Computed values

compound	case	functional	remark	result
a-In–Ga–Zn–O with cation ratio In:Ga:Zn = 1:1:4	O atom (bonded to 2 In and 2 Zn; 3.15 Å from the defect) at an O vacancy with one H 3.0 Å away (charge -1; as H on metal; the missing O was bonded to 1 In and 2 Zn; the metals nearest to the vacant site are In at 1.5 Å, Zn at 1.7 Å, Zn at 2.6 Å, Ga at 3.1 Å and Zn at 3.1 Å)	HSE06 on r2SCAN geometries	such values missed their lab check; a learned potential made the glass; metals trap two of the electrons, and in HSE06 such forms are almost never as stable as charge +1	¹⁷O QCC (C_Q) 2.95 MHz
a-In–Ga–Zn–O with cation ratio In:Ga:Zn = 1:4:1	O atom (bonded to 3 Ga; 2.94 Å from the defect) at an O vacancy (charge 0; the missing O was bonded to 3 Ga; nearest metals Ga at 2.2 Å, Ga at 2.3 Å, Ga at 2.3 Å, Zn at 2.8 Å and Ga at 3.1 Å)	DFT-r2SCAN	such values missed their lab check; a learned potential made the glass; includes a lasting rearrangement of the glass	¹⁷O QCC (C_Q) 6.32 MHz; asymmetry ηQ of the quadrupole coupling tensor 0.40